Computed values

Within r2SCAN meta-GGA, W4Mn3 (P6/mmm) is found to have an interband part of Im ε(ω) at a photon energy of 0.5 eV of 103, an interband part of Im ε(ω) at a photon energy of 0.75 eV of 71, an interband part of Im ε(ω) at a photon energy of 1 eV of 63, an interband part of Im ε(ω) at a photon energy of 1.25 eV of 54, an interband part of Im ε(ω) at a photon energy of 1.5 eV of 39 and an interband part of Im ε(ω) at a photon energy of 2 eV of 29.
Within r2SCAN meta-GGA, La5In2Si (Pbam) is found to have an interband part of Im ε(ω) at a photon energy of 3 eV of 12 and an interband part of Im ε(ω) at a photon energy of 5 eV of 5.7.
NiGe2 (C2/m) was studied in r2SCAN meta-GGA, where its interband part of Im ε(ω) at a photon energy of 0.5 eV equals 51, its interband part of Im ε(ω) at a photon energy of 0.75 eV equals 40, its interband part of Im ε(ω) at a photon energy of 1 eV equals 36, its interband part of Im ε(ω) at a photon energy of 1.25 eV equals 35, its interband part of Im ε(ω) at a photon energy of 1.5 eV equals 33 and its interband part of Im ε(ω) at a photon energy of 2 eV equals 32.
Au3Al2 (Pnma) was studied in r2SCAN meta-GGA, where its interband part of Im ε(ω) at a photon energy of 0.5 eV equals 139, its interband part of Im ε(ω) at a photon energy of 0.75 eV equals 72, its interband part of Im ε(ω) at a photon energy of 1 eV equals 53, its interband part of Im ε(ω) at a photon energy of 1.25 eV equals 46, its interband part of Im ε(ω) at a photon energy of 1.5 eV equals 35 and its interband part of Im ε(ω) at a photon energy of 2 eV equals 22.
Within r2SCAN meta-GGA, Au2PbBi (Amm2) is found to have an interband part of Im ε(ω) at a photon energy of 0.5 eV of 63, an interband part of Im ε(ω) at a photon energy of 0.75 eV of 58, an interband part of Im ε(ω) at a photon energy of 1 eV of 47, an interband part of Im ε(ω) at a photon energy of 1.25 eV of 32, an interband part of Im ε(ω) at a photon energy of 1.5 eV of 30 and an interband part of Im ε(ω) at a photon energy of 2 eV of 18.
Within r2SCAN meta-GGA, Y2Ir3Al (R-3m) is found to have an interband part of Im ε(ω) at a photon energy of 0.5 eV of 50, an interband part of Im ε(ω) at a photon energy of 0.75 eV of 39, an interband part of Im ε(ω) at a photon energy of 1 eV of 37, an interband part of Im ε(ω) at a photon energy of 1.25 eV of 33, an interband part of Im ε(ω) at a photon energy of 1.5 eV of 25 and an interband part of Im ε(ω) at a photon energy of 2 eV of 19.
La6P5S (C2/m) was studied in r2SCAN+rVV10, where its interband part of Im ε(ω) at a photon energy of 0.5 eV equals 0.35, its interband part of Im ε(ω) at a photon energy of 0.75 eV equals 0.11, its interband part of Im ε(ω) at a photon energy of 1 eV equals 0.05, its interband part of Im ε(ω) at a photon energy of 1.25 eV equals 0.42, its interband part of Im ε(ω) at a photon energy of 1.5 eV equals 3.2 and its interband part of Im ε(ω) at a photon energy of 2 eV equals 6.7.
Within r2SCAN meta-GGA, Pt3O4 (Pm-3n) is found to have an interband part of Im ε(ω) at a photon energy of 3 eV of 6.3 and an interband part of Im ε(ω) at a photon energy of 5 eV of 5.6.
Within r2SCAN meta-GGA, Ag7Zn3Ga2 (Fmmm) is found to have an interband part of Im ε(ω) at a photon energy of 3 eV of 4.6 and an interband part of Im ε(ω) at a photon energy of 5 eV of 3.8.
Within r2SCAN meta-GGA, TaNbCrRu (F-43m) is found to have an interband part of Im ε(ω) at a photon energy of 3 eV of 27 and an interband part of Im ε(ω) at a photon energy of 5 eV of 18.
Within r2SCAN meta-GGA, Pd2AgZn5 (I4/mmm) is found to have an interband part of Im ε(ω) at a photon energy of 3 eV of 6.9 and an interband part of Im ε(ω) at a photon energy of 5 eV of 5.0.
Within r2SCAN meta-GGA, VRh2Pt (Amm2) is found to have an interband part of Im ε(ω) at a photon energy of 0.5 eV of 80, an interband part of Im ε(ω) at a photon energy of 0.75 eV of 54, an interband part of Im ε(ω) at a photon energy of 1 eV of 45, an interband part of Im ε(ω) at a photon energy of 1.25 eV of 49, an interband part of Im ε(ω) at a photon energy of 1.5 eV of 59 and an interband part of Im ε(ω) at a photon energy of 2 eV of 64.
Within r2SCAN meta-GGA, Pd5Zn6 (Immm) is found to have an interband part of Im ε(ω) at a photon energy of 3 eV of 7.7 and an interband part of Im ε(ω) at a photon energy of 5 eV of 5.8.
Within r2SCAN meta-GGA, Zr3Co2RhGa3 (P-62m) is found to have an interband part of Im ε(ω) at a photon energy of 0.5 eV of 61, an interband part of Im ε(ω) at a photon energy of 0.75 eV of 16, an interband part of Im ε(ω) at a photon energy of 1 eV of 16, an interband part of Im ε(ω) at a photon energy of 1.25 eV of 18, an interband part of Im ε(ω) at a photon energy of 1.5 eV of 16 and an interband part of Im ε(ω) at a photon energy of 2 eV of 28.
Within r2SCAN meta-GGA, Mg3Cu2Ga4 (C2/m) is found to have an interband part of Im ε(ω) at a photon energy of 3 eV of 15 and an interband part of Im ε(ω) at a photon energy of 5 eV of 4.0.
LaPt2Ag2 (I4/mmm) was studied in r2SCAN meta-GGA, where its interband part of Im ε(ω) at a photon energy of 0.5 eV equals 34, its interband part of Im ε(ω) at a photon energy of 0.75 eV equals 29, its interband part of Im ε(ω) at a photon energy of 1 eV equals 19, its interband part of Im ε(ω) at a photon energy of 1.25 eV equals 17, its interband part of Im ε(ω) at a photon energy of 1.5 eV equals 14 and its interband part of Im ε(ω) at a photon energy of 2 eV equals 18.
Ca3Au7Si4 (Imm2) was studied in r2SCAN meta-GGA, where its interband part of Im ε(ω) at a photon energy of 0.5 eV equals 44, its interband part of Im ε(ω) at a photon energy of 0.75 eV equals 34, its interband part of Im ε(ω) at a photon energy of 1 eV equals 34, its interband part of Im ε(ω) at a photon energy of 1.25 eV equals 22, its interband part of Im ε(ω) at a photon energy of 1.5 eV equals 19 and its interband part of Im ε(ω) at a photon energy of 2 eV equals 20.
LaNi3 (R-3m) was studied in r2SCAN meta-GGA, where its interband part of Im ε(ω) at a photon energy of 0.5 eV equals 72, its interband part of Im ε(ω) at a photon energy of 0.75 eV equals 50, its interband part of Im ε(ω) at a photon energy of 1 eV equals 53, its interband part of Im ε(ω) at a photon energy of 1.25 eV equals 40, its interband part of Im ε(ω) at a photon energy of 1.5 eV equals 33 and its interband part of Im ε(ω) at a photon energy of 2 eV equals 26.
Y3Rh8Pt (R-3m) was studied in r2SCAN meta-GGA, where its interband part of Im ε(ω) at a photon energy of 0.5 eV equals 76, its interband part of Im ε(ω) at a photon energy of 0.75 eV equals 60, its interband part of Im ε(ω) at a photon energy of 1 eV equals 52, its interband part of Im ε(ω) at a photon energy of 1.25 eV equals 53, its interband part of Im ε(ω) at a photon energy of 1.5 eV equals 44 and its interband part of Im ε(ω) at a photon energy of 2 eV equals 25.
Within r2SCAN+rVV10, RhIrBi6 (P-1) is found to have an interband part of Im ε(ω) at a photon energy of 3 eV of 18 and an interband part of Im ε(ω) at a photon energy of 5 eV of 6.9.
Within r2SCAN meta-GGA, MoNi2Pt (Pnma) is found to have an interband part of Im ε(ω) at a photon energy of 0.5 eV of 47, an interband part of Im ε(ω) at a photon energy of 0.75 eV of 48, an interband part of Im ε(ω) at a photon energy of 1 eV of 57, an interband part of Im ε(ω) at a photon energy of 1.25 eV of 43, an interband part of Im ε(ω) at a photon energy of 1.5 eV of 44 and an interband part of Im ε(ω) at a photon energy of 2 eV of 47.
Within r2SCAN meta-GGA, TiIr4Zn2Ge (P4/mmm) is found to have an interband part of Im ε(ω) at a photon energy of 3 eV of 20 and an interband part of Im ε(ω) at a photon energy of 5 eV of 10.
Sr2RhIrN2 (Pmmm) was studied in r2SCAN meta-GGA, where its interband part of Im ε(ω) at a photon energy of 3 eV equals 9.3 and its interband part of Im ε(ω) at a photon energy of 5 eV equals 3.2.
LaNiPt (P-6m2) was studied in r2SCAN meta-GGA, where its interband part of Im ε(ω) at a photon energy of 3 eV equals 18 and its interband part of Im ε(ω) at a photon energy of 5 eV equals 7.4.
BaScCr2O8 (P-3m1) was studied in r2SCAN+U, where its interband part of Im ε(ω) at a photon energy of 0.5 eV equals 8.1, its interband part of Im ε(ω) at a photon energy of 0.75 eV equals 0.61, its interband part of Im ε(ω) at a photon energy of 1 eV equals 0.00, its interband part of Im ε(ω) at a photon energy of 1.25 eV equals 0.00, its interband part of Im ε(ω) at a photon energy of 1.5 eV equals 0.03 and its interband part of Im ε(ω) at a photon energy of 2 eV equals 0.15.
SrIrAl11 (C2/m) was studied in r2SCAN meta-GGA, where its interband part of Im ε(ω) at a photon energy of 3 eV equals 16 and its interband part of Im ε(ω) at a photon energy of 5 eV equals 5.2.
LaScZn2Ga2 (P-3m1) was studied in r2SCAN meta-GGA, where its interband part of Im ε(ω) at a photon energy of 3 eV equals 13 and its interband part of Im ε(ω) at a photon energy of 5 eV equals 10.
Within r2SCAN meta-GGA, Ba3Pd7Sn2 (R-3m) is found to have an interband part of Im ε(ω) at a photon energy of 0.5 eV of 56, an interband part of Im ε(ω) at a photon energy of 0.75 eV of 37, an interband part of Im ε(ω) at a photon energy of 1 eV of 24, an interband part of Im ε(ω) at a photon energy of 1.25 eV of 18, an interband part of Im ε(ω) at a photon energy of 1.5 eV of 21 and an interband part of Im ε(ω) at a photon energy of 2 eV of 16.
Y2Au15In2 (R-3m) was studied in r2SCAN meta-GGA, where its interband part of Im ε(ω) at a photon energy of 0.5 eV equals 133, its interband part of Im ε(ω) at a photon energy of 0.75 eV equals 84, its interband part of Im ε(ω) at a photon energy of 1 eV equals 51, its interband part of Im ε(ω) at a photon energy of 1.25 eV equals 30, its interband part of Im ε(ω) at a photon energy of 1.5 eV equals 20 and its interband part of Im ε(ω) at a photon energy of 2 eV equals 11.
Within r2SCAN meta-GGA, Ca6Ag5Zn (Cmmm) is found to have an interband part of Im ε(ω) at a photon energy of 3 eV of 4.6 and an interband part of Im ε(ω) at a photon energy of 5 eV of 2.9.
NbPdAl (I4mm) was studied in r2SCAN meta-GGA, where its interband part of Im ε(ω) at a photon energy of 0.5 eV equals 14, its interband part of Im ε(ω) at a photon energy of 0.75 eV equals 25, its interband part of Im ε(ω) at a photon energy of 1 eV equals 32, its interband part of Im ε(ω) at a photon energy of 1.25 eV equals 42, its interband part of Im ε(ω) at a photon energy of 1.5 eV equals 32 and its interband part of Im ε(ω) at a photon energy of 2 eV equals 23.
BaAgInSn2 (I-4m2) was studied in r2SCAN meta-GGA, where its interband part of Im ε(ω) at a photon energy of 0.5 eV equals 63, its interband part of Im ε(ω) at a photon energy of 0.75 eV equals 29, its interband part of Im ε(ω) at a photon energy of 1 eV equals 25, its interband part of Im ε(ω) at a photon energy of 1.25 eV equals 23, its interband part of Im ε(ω) at a photon energy of 1.5 eV equals 20 and its interband part of Im ε(ω) at a photon energy of 2 eV equals 28.